First-principles data

Calculations on ScAg2Al3 (P6/mmm) with HSE06 yield a computed VBM–CBM gap of 0.00 eV. Calculations on Ge1 Ni1 Sb1 (R-3m) with HSE06 yield a computed VBM–CBM gap of 0.00 eV. With r2SCAN, we obtain for W3RhAl4 (Cmmm) a computed VBM–CBM gap of 0.00 eV. With HSE06, we obtain for Nb2 Ti6 V1 Zn3 (Cmmm) a computed VBM–CBM gap of 0.00 eV. Calculations on H3 I3 Se3 Ti2 Zr1 (Cm) with DD-RSH-CAM yield a computed VBM–CBM gap of 1.82 eV. With rev-vdW-DF2, we obtain for Fe5Ni (P4/mmm) (+3% uniaxial strain along [001], other dimensions held) (remark: not the ground state) a computed VBM–CBM gap of 0.00 eV. Calculations on Gd2 Ge1 Ni2 Si5 (Amm2) with optB88-vdW+U yield a computed VBM–CBM gap of 0.00 eV. Calculations on Be1 Cd1 S4 Zn2 (Amm2) with r2SCAN yield a computed VBM–CBM gap of 2.53 eV. Calculations on Co3IrGeSi3 (R3) with HSE06 yield a computed VBM–CBM gap of 0.00 eV. Calculations on CuSn2 (Fm-3m) (on the lattice of PdSn2) with LDA yield a computed VBM–CBM gap of 0.00 eV. Calculations on Cd1 Cl3 (C2) with evGW0@r2SCAN yield a computed VBM–CBM gap of 6.25 eV. Calculations on Ti2GaN (R-3m) (at 5 GPa) with HSE06 yield a computed VBM–CBM gap of 0.00 eV. Calculations on Mo2 Ta1 Zr1 (Fm-3m) with TM yield a computed VBM–CBM gap of 0.00 eV. Calculations on Ba1 H4 P4 Sr3 (Imm2) with DD-r2SCANH+SOC yield a computed VBM–CBM gap of 2.35 eV. With PBEsol, we obtain for Hf3 Te1 (Pm-3n) a computed VBM–CBM gap of 0.00 eV. With HSE06, we obtain for Al1 Pd2 Y3 (P4/mmm) a computed VBM–CBM gap of 0.00 eV.